Computed values

Formula  Space group  System  Theory  Calculated band-gap energy [eV]  measured
germanium(IV) nitride  -  (0001)-oriented slab, thickness of about 8 Å, with substitution of the outermost N by P  HSE06@PBE  2.09  -
(001)-oriented PdSn₄ surface  No. 68  12.8 Å thick film  r2SCAN meta-GGA  0.00  -
AlBN₂  -  free-standing 2D crystal  HSE06@PBE  4.59  -
greenockite (cadmium(II) sulfide)  -  -  PBE0@PBE  2.74  band gap = 2.4 eV (295 K)
(10-10)-oriented aluminum nitride surface  -  8.1 Å thick film  HSE06@PBE  3.75  bulk AlN (wurtzite, P63mc): band gap = 6.23 eV (direct)
(010)-oriented GeSi₂N₄ surface  No. 11  5.9 Å thick film  PBE0@PBE  3.63  -
(001)-oriented zinc(II) sulfide surface  No. 136  11.4 Å thick film  HSE06@PBE  3.58  bulk ZnS (β, F-43m): band gap = 3.6 eV (0 K)
Hf₂ZrTiCl₁₆  No. 1  -  PBE+D3(BJ)  2.47  -